Simulation summary

crystal; functional; remark; result
single Zn adatom on a pseudomorphic Zn overlayer one atomic layer thick on Cu(111); transition-state theory on PBEsol with r2SCAN+rVV10's prefactor; "not checked against measurements; the added element's arrangement is assumed; only a scale, as the barrier is under 3 kT"; "jump rate per path along the easiest diffusion direction at 25 °C 4.7e+11 s⁻¹; jump rate per path along the easiest diffusion direction at 100 °C 5.7e+11 s⁻¹; jump rate per path along the easiest diffusion direction at 250 °C 7.1e+11 s⁻¹; jump rate per path along the easiest diffusion direction at 400 °C 7.9e+11 s⁻¹"
single Ru adatom on one pseudomorphic layer of Pt grown on W(110); transition-state theory on r2SCAN+rVV10; "not checked against measurements; the added element's arrangement is assumed"; "jump rate per path along the easiest diffusion direction at 25 °C 2600 s⁻¹; jump rate per path along the easiest diffusion direction at 100 °C 170000 s⁻¹; jump rate per path along the easiest diffusion direction at 250 °C 1.9e+07 s⁻¹; jump rate per path along the easiest diffusion direction at 400 °C 2.6e+08 s⁻¹"
molybdenum adatom on rhodium (111); transition-state theory on PBEsol; the same calculation in r2SCAN+rVV10 missed its lab check on barriers; "jump rate per path along the easiest diffusion direction at 25 °C 95000 s⁻¹; jump rate per path along the easiest diffusion direction at 100 °C 3.1e+06 s⁻¹; jump rate per path along the easiest diffusion direction at 250 °C 1.7e+08 s⁻¹; jump rate per path along the easiest diffusion direction at 400 °C 1.6e+09 s⁻¹"
a single Ru adatom on one layer of pseudomorphic Pd on Ru(0001); transition-state theory on r2SCAN+rVV10; "not checked against measurements; the added element's arrangement is assumed"; "jump rate per path along the easiest diffusion direction at 25 °C 3.3e+10 s⁻¹; jump rate per path along the easiest diffusion direction at 100 °C 7.5e+10 s⁻¹"
isolated Ru adatom on Co(0001) with 25% Ti in the top layer; transition-state theory on r2SCAN+rVV10 with RPBE's prefactor; "not checked against measurements; the added element's arrangement is assumed"; "jump rate per path along the easiest diffusion direction at 25 °C 250 s⁻¹; jump rate per path along the easiest diffusion direction at 100 °C 26000 s⁻¹; jump rate per path along the easiest diffusion direction at 250 °C 5e+06 s⁻¹; jump rate per path along the easiest diffusion direction at 400 °C 9.4e+07 s⁻¹"
chlorine adatom on iridium (111); transition-state theory on r2SCAN+rVV10; "this method missed its lab check on barriers; only a scale, as the barrier is under 3 kT"; jump rate per path along the easiest diffusion direction at 400 °C 2.7e+11 s⁻¹
isolated W adatom on Mo(110) with 25% Sn in the top layer; transition-state theory on RPBE with r2SCAN+rVV10's prefactor; "not checked against measurements; the added element's arrangement is assumed"; "jump rate per path along the easiest diffusion direction at 25 °C 3.2e-21 s⁻¹; jump rate per path along the easiest diffusion direction at 100 °C 1.3e-14 s⁻¹; jump rate per path along the easiest diffusion direction at 250 °C 4.2e-07 s⁻¹; jump rate per path along the easiest diffusion direction at 400 °C 0.0063 s⁻¹"
isolated W adatom on Ta(110) with 25% Al in the top layer; transition-state theory on RPBE with r2SCAN+rVV10's prefactor; "not checked against measurements; the added element's arrangement is assumed"; "jump rate per path along the easiest diffusion direction at 25 °C 3.6e-12 s⁻¹; jump rate per path along the easiest diffusion direction at 100 °C 2.4e-07 s⁻¹; jump rate per path along the easiest diffusion direction at 250 °C 0.078 s⁻¹; jump rate per path along the easiest diffusion direction at 400 °C 88 s⁻¹"